Computed values

According to r2SCAN meta-GGA, a Zn atom (bonded to 4 O; 2.74 Å from the defect) at interstitial H (charge -1; as H on metal; nearest metals Zn at 1.6 Å, Zn at 2.0 Å, Zn at 2.7 Å, Zn at 2.9 Å and Zn at 3.0 Å) in amorphous ternary oxide containing gallium and zinc in a mole ratio of 1 to 2 (remark: not checked against measurements; a learned potential made the glass; usually not the lowest form at this charge; includes a lasting rearrangement of the glass; without the cell's charged background, about 0.2 eV higher per unit of positive charge; with the core hole its sign may differ) has an initial-state Zn 1s binding-energy shift (relative to its element's mean in the defect-free film) of 0.20 eV and an initial-state Zn 1s binding-energy shift (relative to the same atom without the defect) of 0.28 eV.
According to r2SCAN meta-GGA, a Zn atom (bonded to 4 O; to 5 O without the defect; 2.70 Å from the defect) at an O vacancy holding two H (charge 0; as two H on metals; the missing O was bonded to 1 Ga and 3 Zn; nearest metals Ga at 1.8 Å, Zn at 2.0 Å, Zn at 2.7 Å, Zn at 2.8 Å and Zn at 3.1 Å) in amorphous ternary oxide containing gallium and zinc in a mole ratio of 1 to 5 (remark: not checked against measurements; a learned potential made the glass; with the core hole its sign may differ) has an initial-state Zn 1s binding-energy shift (relative to its element's mean in the defect-free film) of -0.21 eV and an initial-state Zn 1s binding-energy shift (relative to the same atom without the defect) of -0.04 eV.
At the r2SCAN meta-GGA level, a Zn atom (neighbours O at 1.88, 1.92, 2.00 and 2.06 Å; nearest metal Zn at 3.00 Å; 3.07 Å from the defect) at interstitial H (charge +1; as a hydroxyl; nearest metals Zn at 2.3 Å, Ga at 2.5 Å, Zn at 2.5 Å, In at 2.7 Å and Ga at 2.9 Å) in amorphous oxide with a metal composition of In:Ga:Zn = 2:1:2 (remark: not checked against measurements; a learned potential made the glass; without the cell's charged background, about 0.2 eV higher per unit of positive charge; with the core hole its sign may differ) shows an initial-state Zn 1s binding-energy shift (relative to its element's mean in the defect-free film) of -0.01 eV and an initial-state Zn 1s binding-energy shift (relative to the same atom without the defect) of 0.38 eV.
At the r2SCAN meta-GGA level, a Zn atom (bonded to 4 O; 3.98 Å from the defect) at an O vacancy holding one H (charge -1; as H on metal; the missing O was bonded to 3 Zn; nearest metals Zn at 1.7 Å, Zn at 1.7 Å, Zn at 2.8 Å, Zn at 3.1 Å and In at 3.1 Å) in amorphous ternary oxide containing indium and zinc in a mole ratio of 1 to 2 (remark: not checked against measurements; a learned potential made the glass; it may ionize in a larger cell; metals trap two of the electrons, and in HSE06 such forms are almost never as stable as charge +1; includes a lasting rearrangement of the glass; without the cell's charged background, about 0.2 eV higher per unit of positive charge; with the core hole its sign may differ) shows an initial-state Zn 1s binding-energy shift (relative to its element's mean in the defect-free film) of -0.27 eV and an initial-state Zn 1s binding-energy shift (relative to the same atom without the defect) of -0.23 eV.
At the r2SCAN meta-GGA level, a Zn atom (bonded to 4 O; 3.70 Å from the defect) at interstitial H (charge +1; as a hydroxyl; nearest metals Zn at 2.3 Å, In at 2.5 Å, In at 2.5 Å, In at 2.7 Å and In at 2.8 Å) in amorphous ternary oxide containing indium and zinc in a mole ratio of 1 to 3 (remark: not checked against measurements; a learned potential made the glass; without the cell's charged background, about 0.2 eV higher per unit of positive charge; with the core hole its sign may differ) shows an initial-state Zn 1s binding-energy shift (relative to its element's mean in the defect-free film) of 0.66 eV and an initial-state Zn 1s binding-energy shift (relative to the same atom without the defect) of -0.08 eV.
At the r2SCAN meta-GGA level, a Zn atom (bonded to 4 O; 3.60 Å from the defect) at interstitial H (charge +1; as a hydroxyl; nearest metals Ga at 2.4 Å, Zn at 2.6 Å, Ga at 2.7 Å, Zn at 2.9 Å and Ga at 3.1 Å) in amorphous ternary oxide containing gallium and zinc in a mole ratio of 1 to 1 (remark: not checked against measurements; a learned potential made the glass; without the cell's charged background, about 0.2 eV higher per unit of positive charge; with the core hole its sign may differ) shows an initial-state Zn 1s binding-energy shift (relative to its element's mean in the defect-free film) of 0.06 eV and an initial-state Zn 1s binding-energy shift (relative to the same atom without the defect) of -0.11 eV.
According to r2SCAN meta-GGA, a Zn atom (bonded to 4 O; 2.59 Å from the defect) at interstitial H (charge -1; as a hydroxyl; nearest metals Zn at 2.4 Å, Zn at 2.4 Å, Zn at 2.6 Å, Zn at 2.8 Å and In at 2.9 Å) in amorphous ternary oxide containing indium and zinc in a mole ratio of 1 to 5 (remark: not checked against measurements; a learned potential made the glass; it may ionize in a larger cell; metals trap two of the electrons, and in HSE06 such forms are almost never as stable as charge +1; without the cell's charged background, about 0.2 eV higher per unit of positive charge; with the core hole its sign may differ) has an initial-state Zn 1s binding-energy shift (relative to its element's mean in the defect-free film) of 0.44 eV and an initial-state Zn 1s binding-energy shift (relative to the same atom without the defect) of 0.43 eV.
At the r2SCAN meta-GGA level, a Zn atom (bonded to 4 O; 2.57 Å from the defect) at interstitial H (charge -1; as a hydroxyl; nearest metals Zn at 2.6 Å, Zn at 2.7 Å, In at 3.0 Å, Ga at 3.5 Å and In at 3.8 Å) in a-InGaZnO4 at a low density of 4.75 g/cm³ (remark: not checked against measurements; a learned potential made the glass; the structure isn't a minimum in HSE06; metals trap two of the electrons, and in HSE06 such forms are almost never as stable as charge +1; includes a lasting rearrangement of the glass; without the cell's charged background, about 0.2 eV higher per unit of positive charge; with the core hole its sign may differ) shows an initial-state Zn 1s binding-energy shift (relative to its element's mean in the defect-free film) of -0.04 eV and an initial-state Zn 1s binding-energy shift (relative to the same atom without the defect) of 0.10 eV.
At the r2SCAN meta-GGA level, a Zn atom (bonded to 4 O; 3.23 Å from the defect) at an O vacancy holding one H (charge -1; as H on metal; the missing O was bonded to 1 In and 2 Zn; nearest metals Zn at 1.6 Å, Zn at 1.8 Å, In at 1.8 Å, In at 2.8 Å and Zn at 2.8 Å) in amorphous oxide with a metal composition of In:Ga:Zn = 1:1:4 (remark: not checked against measurements; a learned potential made the glass; metals trap two of the electrons, and in HSE06 such forms are almost never as stable as charge +1; without the cell's charged background, about 0.2 eV higher per unit of positive charge; with the core hole its sign may differ) shows an initial-state Zn 1s binding-energy shift (relative to its element's mean in the defect-free film) of 0.03 eV and an initial-state Zn 1s binding-energy shift (relative to the same atom without the defect) of -0.10 eV.
According to r2SCAN meta-GGA, a Zn atom (bonded to 4 O; 2.97 Å from the defect) at an O vacancy holding two H (charge 0; as two H on metals; the missing O was bonded to 1 In and 2 Zn; nearest metals Zn at 2.0 Å, In at 2.1 Å, Zn at 2.3 Å, In at 3.4 Å and In at 3.4 Å) in amorphous ternary oxide containing indium and zinc in a mole ratio of 2 to 1 (remark: not checked against measurements; a learned potential made the glass; with the core hole its sign may differ) has an initial-state Zn 1s binding-energy shift (relative to its element's mean in the defect-free film) of -0.26 eV and an initial-state Zn 1s binding-energy shift (relative to the same atom without the defect) of 0.04 eV.
At the r2SCAN meta-GGA level, a Zn atom (bonded to 4 O; 3.75 Å from the defect) at an O vacancy (charge 0; the missing O was bonded to 2 Ga and 2 Zn; nearest metals Ga at 1.5 Å, Zn at 1.6 Å, Zn at 2.3 Å, Ga at 2.7 Å and Ga at 3.5 Å) in amorphous oxide with a metal composition of In:Ga:Zn = 1:3:6 (remark: not checked against measurements; a learned potential made the glass; with the core hole its sign may differ) shows an initial-state Zn 1s binding-energy shift (relative to its element's mean in the defect-free film) of -0.27 eV and an initial-state Zn 1s binding-energy shift (relative to the same atom without the defect) of 0.00 eV.
According to r2SCAN meta-GGA, a Zn atom (bonded to 5 O; 3.57 Å from the defect) at an O vacancy holding one H (charge +1; as H on metal; the missing O was bonded to 3 In and 1 Zn; nearest metals Zn at 2.0 Å, In at 2.3 Å, In at 2.4 Å, In at 2.8 Å and In at 2.8 Å) in amorphous oxide with a metal composition of In:Ga:Zn = 5:1:6 (remark: not checked against measurements; a learned potential made the glass; without the cell's charged background, about 0.2 eV higher per unit of positive charge; with the core hole its sign may differ) has an initial-state Zn 1s binding-energy shift (relative to its element's mean in the defect-free film) of 0.07 eV and an initial-state Zn 1s binding-energy shift (relative to the same atom without the defect) of -0.06 eV.
According to r2SCAN meta-GGA, a Zn atom (bonded to 4 O; 3.69 Å from the defect) at an O vacancy holding two H (charge +2; as one H on metal and a hydroxyl; the missing O was bonded to 4 In; nearest metals In at 2.2 Å, In at 2.2 Å, In at 2.5 Å, Zn at 3.0 Å and In at 3.1 Å) in amorphous oxide with a metal composition of In:Ga:Zn = 2:1:3 (remark: not checked against measurements; a learned potential made the glass; includes a lasting rearrangement of the glass; without the cell's charged background, about 0.2 eV higher per unit of positive charge; with the core hole its sign may differ) has an initial-state Zn 1s binding-energy shift (relative to its element's mean in the defect-free film) of 0.05 eV and an initial-state Zn 1s binding-energy shift (relative to the same atom without the defect) of 0.09 eV.